Calculated properties

| Compound | Symmetry | Theory | Remark | Result |
|---|---|---|---|---|
| ZnSnO2 | P21/m | HSE06@PBE | - | calculated min. direct gap 2.218 eV |
| ordered Mg0.25Cd0.75SnO2 | P3m1 | CHGNet 0.3.0 (machine-learned potential) | - | stiffness matrix element C11 51.58 GPa; stiffness matrix element C12 47.95 GPa; stiffness matrix element C13 31.99 GPa; stiffness matrix element C33 53.93 GPa; stiffness matrix element C44 6.51 GPa |
| FeVCrO4 | Imma | r2SCAN meta-GGA | - | magnetic moment per atom 0.13 Bohr magnetons per atom |
| NdAlO3 | R-3c | r2SCAN meta-GGA | doubtful: the cell isn't fully relaxed | magnetic moment per atom 0.60 Bohr magnetons per atom |